1. low-density amorphous InGaZnO4 (5.53 g/cm³), O atom (bonded to 2 In and 1 Zn; 3.95 Å from the defect) at an O vacancy holding two H (charge +2; as one H on metal and a hydroxyl; the missing O was bonded to 2 In and 1 Zn; nearest metals In at 2.1 Å, In at 2.1 Å, Zn at 2.6 Å, Zn at 3.6 Å and Zn at 3.6 Å): LAK on r²SCAN geometries (remark: such values missed their lab check; a learned potential made the glass) oxygen-17 quadrupolar coupling C_Q 4.65 MHz